| compound | space group | system | method | remark | result |
|---|---|---|---|---|---|
| Mn₃Fe₃PtCo | P4mm | - | DFT (PBEsol) | doubtful | near-Fermi-level density of states (DOS, window half-width ≈ 0.2 eV) 1.191 states/eV per atom; spin polarisation of the electronic states near the Fermi level 5.58 %; largest on-site spin moment 1.851 Bohr magnetons |
| CrMo₃C₂N₂ | P3m1 | - | r²SCAN+rVV10 | - | near-Fermi-level density of states (DOS, window half-width ≈ 0.2 eV) 0.367 states/eV per atom |
| CoNiSi2 | Pmc21 | -1% biaxial strain in the (001) plane | DFT (r2SCAN) | - | near-Fermi-level density of states (DOS, window half-width ≈ 0.2 eV) 0.311 states/eV per atom; strain-induced change in total energy 2.310 meV per atom; direction-averaged in-plane stress σ_ip (positive for tension) -3.208 GPa |
| Ti3TaTl2C2 | P3m1 | - | GAM | - | near-Fermi-level density of states (DOS, window half-width ≈ 0.2 eV) 0.382 states/eV per atom |
| CrNiAl2 | P4/mmm | - | DFT (LDA) | - | near-Fermi-level density of states (DOS, window half-width ≈ 0.2 eV) 0.633 states/eV per atom; avg. Fermi velocity v_F 3.433 10⁵ m/s; spin polarisation of the electronic states near the Fermi level 17.47 %; largest on-site spin moment 1.817 Bohr magnetons |
| Hf2Fe2Zn | Immm | - | vdW-DF-C09 | - | near-Fermi-level density of states (DOS, window half-width ≈ 0.2 eV) 0.736 states/eV per atom |
| W3Co4Ag | P3m1 | on the lattice of Ti3Co4Ag | DFT (r2SCAN) | - | near-Fermi-level density of states (DOS, window half-width ≈ 0.2 eV) 0.866 states/eV per atom; spin polarisation of the electronic states near the Fermi level -43.37 %; largest on-site spin moment 1.947 Bohr magnetons |
| Co5B2 | Cmmm | - | DFT (PBEsol) | - | near-Fermi-level density of states (DOS, window half-width ≈ 0.2 eV) 1.016 states/eV per atom; spin polarisation of the electronic states near the Fermi level -46.26 %; largest on-site spin moment 1.549 Bohr magnetons; MAE (positive for easy axis) 0.091 meV per atom; K_u 1.664 MJ/m³; m_L (most magnetic element) 0.049 Bohr magnetons |
| Ba₂SrScO₆ | Fm-3m | external pressure of 8 GPa | r²SCAN+rVV10 | - | near-Fermi-level density of states (DOS, window half-width ≈ 0.2 eV) 1.330 states/eV per atom |
| CoCu₃Al₆ | P3m1 | - | LAK | - | near-Fermi-level density of states (DOS, window half-width ≈ 0.2 eV) 0.174 states/eV per atom |
| Hf₃Ru₃GeSi₂ | P-62m | - | r²SCAN+SOC | - | near-Fermi-level density of states (DOS, window half-width ≈ 0.2 eV) 0.409 states/eV per atom |
| AuRh₇ | Fm-3m | -2.4% axial strain in the [110] direction | DFT (LDA) | - | near-Fermi-level density of states (DOS, window half-width ≈ 0.2 eV) 1.657 states/eV per atom |
| SrCo2O3 | Cmmm | - | DFT (r2SCAN) | doubtful | near-Fermi-level density of states (DOS, window half-width ≈ 0.2 eV) 0.426 states/eV per atom; spin polarisation of the electronic states near the Fermi level -45.51 %; largest on-site spin moment 1.293 Bohr magnetons |
| La₂InO₂ | I4/mmm | - | HSEsol | - | near-Fermi-level density of states (DOS, window half-width ≈ 0.2 eV) 0.582 states/eV per atom |
| WCo5 | Amm2 | - | DFT (PBEsol) | - | near-Fermi-level density of states (DOS, window half-width ≈ 0.2 eV) 1.083 states/eV per atom; spin polarisation of the electronic states near the Fermi level -21.22 %; largest on-site spin moment 1.418 Bohr magnetons |
| Sc₄Te₃Se | Cmmm | +2.4% axial strain in the [100] direction | DFT (PBEsol) | - | near-Fermi-level density of states (DOS, window half-width ≈ 0.2 eV) 0.590 states/eV per atom; strain-induced change in total energy 2.285 meV per atom; applied uniaxial stress (σ > 0 for tension) 1.452 GPa |